Within HSE06, a film, in (100) orientation, of ordered Cd₀.₆Zn₀.₄S (approximately 8 Å thick, {110} in cubic notation, with oxygen replacing the outermost sulfur) is found to have an IP of 6.10 eV.

Within rVV10, a 2D slab of GaSF (Pnnm, orthorhombic) (layer count 1) is found to have an IP of 8.50 eV.

The (11-20) surface of BaCuBi (P-6m2) (6.9 Å film) was studied in HSE06, where its IP equals 3.44 eV.

A 2D slab of VTeI (P2₁/m, monoclinic) (layer count 1) was studied in HSEsol, where its IP equals 5.66 eV.

Within HISS, the (110) Ba₂SrCl₆ surface (Immm, orthorhombic) (8.2 Å thick film) is found to have an IP of 8.56 eV.

The (311) surface of Li2O (Fm-3m) (13.8 Å film) was studied in r2SCAN+D3(BJ)-ATM, where its IP equals 4.32 eV.

Within WC, the (11-20) CsIBr₂ surface (R-3m, rhombohedral) (12.8 Å thick film) is found to have an IP of 5.91 eV.

Within BEEF-vdW, the (11-20) ordered AlP₀.₅Sb₀.₅ surface (R3m, rhombohedral) (10.3 Å thick film) is found to have an IP of 5.21 eV.

Within PBEsol, the (100) TaNO surface (I4₁md, tetragonal) (7.8 Å thick film) is found to have an IP of 6.34 eV.

the (010) PdNiTe surface (Pnma, orthorhombic) (3.7 Å thick film) was studied in PBEsol, where its IP equals 4.52 eV.

the (100) AgZn₂BO₄ surface (I-42m, tetragonal) (4.7 Å thick film) was studied in HLE17, where its IP equals 7.55 eV.

Within r2SCAN+D3(BJ)-ATM, a sheet of In2Ga2Se3Te (Pm) (1 layer) (remark: doubtful) is found to have an IP of 6.18 eV.

the (001) AgAs₂ surface (P2₁/c, monoclinic) (15.4 Å thick film) was studied in mTASK, where its IP equals 4.72 eV.

The (100) surface of Cd5S2Se3 (Imm2) (6.3 Å film) was studied in BEEF-vdW, where its IP equals 5.98 eV.

the (001) tetragonal YNbO₄ surface (I4₁/a, tetragonal) (5.4 Å thick film) was studied in LDA, where its IP equals 7.57 eV.

Within HSEsol, the (100) surface of Fr2MoOCl5 (I4mm) (7.3 Å film) is found to have an IP of 6.68 eV.

The (100) surface of Sr2CdAs2 (Cmc21) (4.4 Å film) was studied in r2SCAN+D3(BJ)-ATM, where its IP equals 3.20 eV.

Within PBEsol, the (010) surface of HgTl2SnI4 (C2/m) (11.6 Å film) is found to have an IP of 5.25 eV.

the (11-20) Rb₂LiAlF₆ surface (P-3m1, trigonal) (5.9 Å thick film) was studied in HSE06, where its IP equals 8.65 eV.

Within HSE12s, a 2D slab of ordered WSe₀.₅Te₁.₅ (Pmc2₁, orthorhombic) (thickness of 2 layers) (remark: doubtful) is found to have an IP of 4.64 eV.

the (010) ordered Cd₀.₇₅Zn₀.₂₅Se₀.₇₅Te₀.₂₅ surface (Cm, monoclinic) (6.4 Å thick film) was studied in HSE06, where its IP equals 6.22 eV.

Within HLE17, Bi incorporated on the Re sublattice (BiRe) in a sheet of ZrReS₄ (site fraction 1/6) is found to have an IP of 7.32 eV.

Within r²SCAN, the (11-20) ordered Ba₀.₅Sr₀.₅ZnSn surface (P-3m1, trigonal) (4.6 Å thick film) is found to have an IP of 3.23 eV.

Within HSEsol, the (001) CsAlSe₂ surface (C2/c, monoclinic) (11.1 Å thick film) is found to have an IP of 5.76 eV.

the (001) ullmannite-type IrBiTe surface (6.5 Å thick film) was studied in PBEsol, where its IP equals 4.61 eV.

Within HSE06, the (010) AgTl₂CrCl₆ surface (C2/m, monoclinic) (6.9 Å thick film) is found to have an IP of 7.57 eV.

Within r²SCAN, the (010) KBa₂BiO₅ surface (Immm, orthorhombic) (12.9 Å thick film) is found to have an IP of 4.93 eV.

Within r²SCAN, the (100) RbLi₂F₃ surface (I4/mmm, tetragonal) (5.8 Å thick film) is found to have an IP of 7.10 eV.

Within LDA, the (100) surface of Cs2PbF2Cl2 (I4/mmm) (9.7 Å film) is found to have an IP of 5.57 eV.

Within HSE06, the (110) SrHN surface (I4mm, tetragonal) (10.6 Å thick film) is found to have an IP of 2.90 eV.

Within TM, the (0001) surface of K2Na2HgAs2 (R-3m) (9.4 Å film) is found to have an IP of 2.13 eV.

Within sX-LDA, the (001) CsAlTe₂ surface (C2/c, monoclinic) (11.9 Å thick film) is found to have an IP of 5.36 eV.